Q: What does HSE06 give for a vacant O site with H and F introduced, near the interface of amorphous Al₂O₃ on amorphous InGaZn₄O₇ (0.2 Å deep in a-Al₂O₃, measured from interface 1) (remark: one site in one model; a nearby site is lower; a lower state of another sort isn't counted; a lower structure may be missing; not checked against measurements)?
A: The binding energy (positive if bound) relative to a free H atom and a free F atom (charge +2 before and after) is 7.70 eV, the binding energy (positive if bound) relative to a free H atom and a free F atom (Fermi level at the VBM of amorphous InGaZn4O7) is 7.70 eV, the binding energy (positive if bound) relative to a free H atom and a free F atom (Fermi level at mid-gap of amorphous InGaZn4O7) is 7.70 eV and the binding energy (positive if bound) relative to a free H atom and a free F atom (Fermi level at the CBM of amorphous InGaZn4O7) is 7.70 eV.

Q: What does PBEsol at r2SCAN's lattice give for a defect pair of a carbon dopant on a silicon site and a tin dopant on a silicon site in quartz (silica) [P3₂21, no. 154] (charge 0, C1 symmetry, local vibrational mode: the 2nd highest of 5, in a phonon gap) (remark: its lab check passed, but had no case like this; the structure may be metastable in r2SCAN)?
A: The harmonic frequency is 979 1/cm.

Task: estimate the PBEsol ΔSCF on r2SCAN+rVV10 geometries result for a Ru atom (in C10H9Ru; bonded to 10 C) of the adsorbed product of the step RuCp2 → C10H9Ru* + H* (RuCp2 dissociates at a C-H bond of a ring) on Ir(111) with one fcc-bound O atom per four top-layer Ir atoms (2×2 periodicity) (surface coverage 0.98 nm⁻²) (remark: not checked against measurements; the product may have lower forms; less sure for a transition metal in a compound).
Answer: core-level Ru 3d5/2 binding-energy shift (relative to Ru bonded to 10 C in gaseous RuCp2, after adding the adsorbate-free surface's work function) -0.12 eV

Q: What does HSE06 on r2SCAN geometries give for an O atom (bonded to 1 In, 1 Ga and 1 Zn; to 2 In, 1 Ga and 1 Zn without the defect; 2.84 Å from the defect) at an O vacancy holding two H (charge 0; as two H on metals; the missing O was bonded to 2 Ga and 1 Zn; nearest metals Zn at 1.8 Å, Ga at 2.0 Å, Ga at 2.2 Å, In at 3.6 Å and Zn at 3.7 Å) in a-InGaZnO₄ (cooling rate 270 K/ps) (remark: such values missed their lab check; a learned potential made the glass; includes a lasting rearrangement of the glass)?
A: The ¹⁷O quadrupole coupling constant (C_Q) is 4.98 MHz.

Task: estimate the r2SCAN+rVV10 result for H₂O adsorption on the pristine TiN(111) slab with Ti termination (molecular adsorption, coverage 1.08 nm⁻²) (remark: this method missed its lab check; the slab's magnetism is unchecked; the slab's magnetism is probably much exaggerated; at best metastable, as a reacted form is lower in r2SCAN+rVV10).
Answer: energy of adsorption, negative when adsorption is favorable -0.89 eV

Q: What does rev-vdW-DF2 give for CNH₂ on the (111) surface of molybdenum?
A: The minimum adsorbate–surface C–Mo distance is 2.10 Å, the minimum adsorbate–surface N–Mo distance is 2.27 Å, the internal C-N bond length of the adsorbate is 1.44 Å and the longest N–H bond in the adsorbed species is 1.03 Å.

Task: estimate the r2SCAN result for polar orthorhombic (Pca21) Hf0.5Zr0.5O2 with Ge on 6.25% of the cation sites ((001) film at -3% biaxial strain, one quasi-random Hf15Zr15Ge2O64 cell, uniform polarization reversal through the tetragonal structure) (remark: the same calculation in r2SCAN+rVV10 missed its lab check; real films switch at far lower fields).
Answer: intrinsic Ec from the steepest slope of the path (forward) 14.0 MV/cm and ideal coercive field from the steepest point of the switching energy profile, backward 14.2 MV/cm

Q: What does ωB97M-V//ωB97X-D3(BJ) give for electron-impact ion-pair formation from gas-phase Cu(PH₃) giving PH₃⁺ + Cu⁻ (remark: not checked against measurements)?
A: The thermodynamic threshold energy at 0 K is 9.17 eV.

Q: What does transition-state theory on optB88-vdW//r2SCAN+rVV10 (no better than guessing on published processes) give for the initial uptake of HfCl4 after the inhibitor hexafluoroacetylacetone (enol) (100 Pa; a layer with a one-molecule gap in each cell wherever it stays) on bare W(110) versus amorphous SiO2 with 4.1 OH per nm² (precursor at 10 Pa) (remark: r2SCAN+rVV10 missed its lab check on sticking probabilities; first steps on ideal surfaces, not a film's selectivity; one patch of a glass that a learned potential made; the slab has a lower form; this approach missed its lab check on selectivity; uptake on W(110) may be too high)?
A: The base-10 logarithm of the uptake rate on W(110) relative to SiO₂ at 150 °C is 0.0, the base-10 logarithm of the uptake rate on W(110) relative to SiO₂ at 250 °C is 0.0 and the base-10 logarithm of the uptake rate on W(110) relative to SiO₂ at 350 °C is -0.4.

Task: estimate the HSE06 result for free-standing GaTe monolayer with an O adatom (remark: depends on the cell's size; the defect holds the carrier little better than the perfect sheet does; the same atoms are lower as another defect; such values missed their lab check).
Answer: (+1/0) donor level above the valence band -0.28 eV, (+1/0) donor level below the conduction band 2.45 eV and ε(+1/0) − E_vac -6.01 eV

Task: estimate the r2SCAN result for Pd on Si's site in Si2ON2 [Cmc21].
Answer: shortest Pd–O separation, defect charge -3 2.04 Å, off-center displacement of Pd (charge state -3) 0.74 Å, shortest Pd–O separation, defect charge -4 2.07 Å and off-center displacement of Pd (charge state -4) 0.82 Å

Q: What does HSE06 on r2SCAN geometries give for an O atom (neighbours Zn at 1.92 Å (which has 4 O), Zn at 2.02 Å (4 O), Zn at 2.04 Å (4 O), In at 2.16 Å (5 O); 2.46 Å from the defect) at interstitial H (charge 0; as H on metal; nearest metals Zn at 1.8 Å, Zn at 1.8 Å, Zn at 2.4 Å, Zn at 3.0 Å and Zn at 3.1 Å) in amorphous In-Zn oxide (In:Zn = 1:3) (remark: a learned potential made the glass; the structure isn't a minimum in HSE06; this form is never the stable one in HSE06)?
A: The spin-up minus spin-down s-electron count in the atomic PAW sphere is 0.004 electrons and the p-orbital spin population in the atom's PAW sphere is 0.094 electrons.